Q: What does r2SCAN+rVV10 give for orthorhombic CsAsO2 (Pbcm, No. 57)?
A: The density is 4.64 g/cc, the ΔE vs. competing phases is -10 meV per atom and the cohesion energy is 4.06 eV/atom.

Q: What does r²SCAN give for Ni3Cu (Pm-3m)?
A: The magnetic moment is 0.43 μB/atom.

Q: What does vdW-DF-cx give for β-GaSe (P63/mmc)?
A: The density is 5.06 g/cc and the ΔE vs. competing phases is -67 meV per atom.
When it is measured, the density is 5.03 g/cm³ (hexagonal).

Task: estimate the r²SCAN result for triclinic Cs9Mo6Re5O40 (P1, No. 1) (no spin).
Answer: density 4.44 g/cc

Q: What does r2SCAN+rVV10 give for monoclinic Ba2GeSiO6 (Cm, No. 8)?
A: The density is 4.78 g/cc, the ΔE vs. competing phases is 26 meV per atom and the cohesion energy is 5.93 eV/atom.

Task: estimate the vdW-DF3-opt2 result for rhombohedral LiMoN2 (R3m, No. 160).
Answer: density 5.69 g/cc, ΔE vs. competing phases 30 meV per atom and DOS at the Fermi level 0.68 per eV per atom

Task: estimate the r²SCAN result for tetragonal K2Au (I4/mcm, No. 140).
Answer: energy width ΔE of the transparent range above the lowest plasmon resonance 0.53 eV, photon-energy span of the hyperbolic band 0.09 eV, chroma C* 22, lightness L* 59, color coordinate a* 11 and b* color value (+ yellow, − blue) 19

Task: estimate the Boltzmann equation in PBEsol result for NbRuSb half-Heusler (temperature: 300).
Answer: average lattice thermal conductivity at 300 K (PBEsol) 21.9 W/m-K

Q: What does r²SCAN give for tetragonal ZrO(C4O4) (P4/m, No. 83)?
A: The magnetic moment is 0.00 μB/atom.

Q: What does r²SCAN give for rhombohedral Pr2MgAu4Hg3 (R-3m, No. 166)?
A: The density is 12.23 g/cc and the DOS at the Fermi level is 0.62 per eV per atom.

Task: estimate the PBEsol, for the best-conducting or the mean polarisation result for trigonal ordered AgTe1.5Se0.5 (P-3m1, No. 164) (wavelength: 633, thickness: 10).
Answer: lowest plasmon energy (best-conducting or mean polarization) 15.81 eV

Task: estimate the r²SCAN result for hexagonal BaPd3Zn2 (P6/mmm, No. 191).
Answer: ρ(300 K) 9.9 μΩ cm